DD-PBE0 on HSE06 geometries run on 4H-SiC, defect pair of substitutional Mg on the Si site and a native C interstitial, 4H polytype, charge -1, spin 1/2, on the quasi-cubic site of Si, about Cs symmetry, nucleus: C with 1 C at 1.27 Å, 2 Si at 1.79 to 1.95 Å and 1 Mg at 2.22 Å, part of the defect and with the most spin, mean of 2 alike finished: carbon-13 contact hyperfine coupling = 82.1 MHz, axial component b of the carbon-13 hyperfine tensor (A∥ = a + 2b) = 27.0 MHz, local spin population from Voronoi analysis = 0.274 electrons